Crystal	Space group	Theory	Formation energy [eV per atom]
CsCu₃O₂	No. 164	r2SCAN+rVV10	-0.81
CaYCuAs₂	No. 186	DFT (r2SCAN)	-1.27